Ti2Cr3Fe (space group R-3m, rhombohedral) by r2SCAN => titanium site moment -0.38 μB, iron site moment 2.08 μB
Y4Rh3Ga (space group Pmm2, orthorhombic) by r2SCAN => number of electrons in occupied 4p states per Ga atom 2.3, Ga 4p-band center vs. EF (occupied states) -2.13 eV
Pd2Cu (space group P63/mmc, hexagonal) by r2SCAN => formation energy from the elements -0.01 eV/atom
Zr4As3 (space group I-43d, cubic) by r2SCAN => DOS(EF) 0.62 per eV per atom
Na2Mn3O7 (space group P-1, triclinic) by r²SCAN+U shifted to the HSE06 gap => refractive index for 589 nm light polarised at an angle of 34° to the a-axis 2.03, refractive index at 589 nm for light polarized at 55° to b 2.36, refractive index at 589 nm at 14° to the c axis 2.36
InSnF5 (space group Immm, orthorhombic) by r2SCAN => modulus of rigidity (G) 19.6 GPa, Young's modulus E 53.6 GPa, lateral contraction ratio ν 0.37, ρ 4.35 g/cm³, bulk modulus −V(∂P/∂V) 63.1 GPa, universal anisotropy factor AU 18
MoCrRh2 (space group I4/mmm, tetragonal) by r2SCAN => real relative permittivity (n² − k²) at 633 nm 6.8, imaginary part of the dielectric function at 633 nm 43
VCr5Ga2 (space group P-4m2, tetragonal) by r2SCAN => slope of ln(magnetic moment) vs. ln(volume) 13.8, bulk modulus −V(∂P/∂V) 200 GPa
KBiGeTe3 (space group P3m1, trigonal) by r²SCAN shifted to the HSE06 gap+SOC => calculated onset–gap separation (E_onset − E_gap) 0.33 eV, direct absorption onset at α = 10 μm⁻¹ 1.15 eV, direct optical absorption coefficient α at λ = 589 nm 54 per μm, ideal PCE at 0.5 μm absorber thickness (direct transitions only) 14.8 %
CeCdPa2O8 (space group I-4m2) by r2SCAN => average Bader volume per Ce atom 14.9 Å^3, average Bader volume per Cd atom 13.5 Å^3, average Bader volume per Pa atom 15.0 Å^3, average Bader volume per O atom 12.3 Å^3
BaPtCm2O5 (space group P4/mbm, tetragonal) by r2SCAN => energy separation to the next valence band of the same spin 0.00 eV
Sc4CoBi (space group C2/c, monoclinic) by r2SCAN => absolute value of the nuclear quadrupole coupling constant of bismuth 278 MHz, maximum bismuth nuclear quadrupole resonance (NQR) frequency 46.2 MHz